AgO₃Ta (R3̄c) (+4.5% axial strain along [11̄00] at fixed cross-section) was studied in PBEsol, where its elastic strain energy equals 20.80 meV per atom and its stress along the uniaxial loading direction (positive for tension) equals 12.18 GPa.